[transition-state theory on optB88-vdW//r²SCAN+rVV10] W(110) with a (2×1) array of threefold-coordinated O adatoms at a coverage of 0.5 ML, reaction SiMe3(NMe2) → C5H14NSi* + H* (by C-H scission, on the surface's metal atoms; SiMe3(NMe2) = (dimethylamino)trimethylsilane), in-plane cell area 1.13 nm², pressure of the gas 10 Pa (remark: r2SCAN+rVV10 missed its lab check on sticking probabilities; a lower path may exist): activation energy of the reaction from the adsorbed state, from the local Arrhenius slope at 250 °C = 0.27 eV, common logarithm of the forward reaction rate coefficient (per second, from the adsorbed state) at 250 °C = 11.0, log10(k_rev/s⁻¹) at 250 °C = 12.0, log10 γ (γ = reaction probability per collision) at 250 °C = -0.1
[transition-state theory on HSE06-D3(BJ)//r²SCAN+rVV10] amorphous SiO2 with 4.1 OH per nm², reaction O-H* + Mo(NtBu)2(NMe2)2 → O-Mo(NtBu)2(NMe2)* + HNMe2 (Mo(NtBu)2(NMe2)2 = bis(tert-butylimido)bis(dimethylamido)molybdenum) at a full inhibitor layer of acetic acid (bound by AcOH + OH* → C2H3O2* + H2O; 3.4 per nm²), 1.45 nm² cell, gas at 10 Pa (remark: not checked against measurements; an unconfirmed saddle; one patch of a glass that a learned potential made; the slab has a lower form; with estimated vibrations): activation energy of the reaction from the adsorbed state, from the local Arrhenius slope at 250 °C = 0.72 eV, common logarithm of the forward reaction rate coefficient (per second, from the adsorbed state) at 250 °C = 4.5, log10 γ (γ = reaction probability per collision) at 250 °C = -10.6
[transition-state theory on r²SCAN+rVV10] bare Ru(0001), reaction NH3 → NH2* + H*, 1.01 nm² cell, gas at 10 Pa (remark: this method missed its lab check on sticking probabilities): activation energy of the reaction from the adsorbed state, from the local Arrhenius slope at 250 °C = 1.07 eV, log10 of the frequency factor for reaction of the adsorbed molecule in s⁻¹ at 250 °C = 12.2, common logarithm of the forward reaction rate coefficient (per second, from the adsorbed state) at 250 °C = 1.9, log10(k_rev/s⁻¹) at 250 °C = -0.3, log10 γ (γ = reaction probability per collision) at 250 °C = -2.3
[transition-state theory on rev-vdW-DF2//r²SCAN+rVV10] bare Cu(111) slab, reaction [C4H9S]* + Ru(tmm)(CO)3 → [C4H9S]Ru(tmm)(CO)2* + CO (Ru(tmm)(CO)3 = tricarbonyl(trimethylenemethane)ruthenium) at a full inhibitor layer of diethyl sulfide (bound by Et2S → C4H9S* + ½ H2; 2.7 per nm²), in-plane cell area 1.48 nm², pressure of the gas 10 Pa (remark: not checked against measurements; an unconfirmed saddle; with estimated vibrations): activation energy of the reaction from the adsorbed state, from the local Arrhenius slope at 250 °C = 1.57 eV, common logarithm of the forward reaction rate coefficient (per second, from the adsorbed state) at 250 °C = -2.1, log10(k_rev/s⁻¹) at 250 °C = 8.2, log10 γ (γ = reaction probability per collision) at 250 °C = -17.7